TiZrBa2O6 (No. 99), biaxial ε∥ = +2%, (001) plane by DFT (PBE) (remark: doubtful) → hole mass (harmonic mean over directions) 1.234 m_e
Rb2SeCl3I3 (No. 160), external pressure of 2 GPa by DFT (PBEsol) → hole mass (harmonic mean over directions) 0.742 m_e
Al2InN3 (No. 36) by r²SCAN+rVV10 → hole mass (harmonic mean over directions) 0.759 m_e
Ba2TiSnO6 (P4/mmm), +2% biaxial strain in the (110) plane, other dimensions held by DFT (PBEsol) (remark: doubtful) → hole mass (harmonic mean over directions) 1.156 m_e